| Formula | System | Theory | Remark | Linear pressure coefficient of ε(+1/0) − E_VBM [meV/GPa] | Shift per unit pressure of the (+1/0) trap depth measured from the conduction band edge, E_C − E_T [meV/GPa] |
|---|---|---|---|---|---|
| rhombohedral lanthanum aluminum oxide | (Ca_{La} + Ca_{La}) complex, ground-state structure at each charge state q | DD-r²SCAN | rough, as the host's stress is far from linear; not checked against measurements | 12 | -20 |